Vacancy-mediated manganese diffusion in niobium(III) nitride (P-6m2) (at a Nb lattice site with a paired Nb vacancy, rich limits bounded by the pure elements or by spontaneously forming vacancies, no competing compounds included) was studied in RPBE on r2SCAN geometries (remark: the same calculation in r2SCAN missed its lab check; diffusion in real samples may be far faster), where its activation energy of diffusion with equilibrium vacancies, Nb-rich equals 5.38 eV and its activation energy of diffusion with equilibrium vacancies, N-rich equals 3.47 eV.
the gas-phase reaction MoH2Cp2 + Si(NH2)4 → MoH(NHSi(NH2)3)Cp2 + H2 (second reactant: a molecular model of an amino group; surface modeled: silicon nitride) was studied in ωB97M-V//ωB97X-D3(BJ) (remark: not checked against measurements), where its activation enthalpy at 298 K relative to the separated reactants on the singlet surface equals 283.2 kJ/mol.
gaseous CHClBrI (name: bromochloroiodomethane) was studied in binary-encounter-Bethe (BEB) theory on Hartree-Fock orbitals with an ωB97M-V threshold (remark: this method missed its lab check), where its total electron-impact ionization cross section at the peak equals 14.0 Å².
Within PBE0-D3(BJ)//ωB97X-D3(BJ), the gas-phase dissociative ionization e⁻ + NbCl5(NMe3) → NbCl5 + NMe3⁺ + 2 e⁻ (remark: not checked against measurements) is found to have a thermochemical threshold Eth(0 K) of 8.45 eV.
A pair made of a germanium substitutional on silicon and a hafnium substitutional on silicon in beta-trisilicon tetranitride (charge -1, spin 1/2, about C1 symmetry, nucleus: Si with 4 N at 1.65 to 1.75 Å, 3.06 Å from the atom with the most spin) was studied in PBEsol on HSE06 geometries (remark: this charge is never the stable one), where its Voronoi atomic spin population ρ equals 0.015 electrons.
SiH2Cl2* → SiH2Cl* + Cl* on Ru/Si-terminated CsCl-type RuSi(110) with 7.2 Cl/nm² preadsorbed (periodic surface cell of 0.97 square nanometres) was studied in r2SCAN+rVV10//rev-vdW-DF2 (remark: the same calculation in rev-vdW-DF2 missed its lab check on clean surfaces' barriers; the layer rearranges into a higher form than its reference, and a lower one may exist; the saddle has no imaginary mode on a rigid slab; the surface itself rearranges; the saddle is mainly another motion than the bond's breaking), where its barrier height from the adsorbed reactant to the transition state equals 0.94 eV.
Within RPBE, an individual In atom on the (111) surface of Ir (unreacted with the surface) (remark: the same calculation in r2SCAN+rVV10 missed its lab check) is found to have an energy gain on adsorption of an isolated atom, E(slab) + E(free atom) − E(adatom/slab) of 2.82 eV.
interstitial H atom in the vicinity of the a-ZrO2/a-Al2O3 interface (on the a-Al2O3 side, 1.4 Å from interface 2, bonds: 1 O at charge +1, 1 Zr at charge -1) was studied in HISS (remark: one site in one model; includes a wider rearrangement of the stack; the H stays a proton, with its electrons on the stack's own atoms; its depth differs with its charge; the same calculation in HSE06 missed its lab check), where its effective U for charge state 0 equals -1.63 eV.